Simulation summary

[DFT-HSE06] Ba2 H2 O4 in P2₁/c: calculated minimum direct energy gap = 4.83 eV
[HSE06+D3] Ba1 K2 O1 Te1 in Imma: calculated minimum direct energy gap = 2.84 eV, calculated band gap with SOC = 2.78 eV, density ρ = 4.20 g/cm³, energy above the convex hull of competing phases = 59 meV/atom
[DFT-HSE06] Al1 Ba1 Nb1 O6 Ra1 in F4̄3m: calculated minimum direct energy gap = 4.51 eV, calculated band gap with SOC = 4.35 eV
[DFT-HSE06] Hf2SnO6 in Pbcn: calculated minimum direct energy gap = 5.47 eV, calculated band gap with SOC = 5.45 eV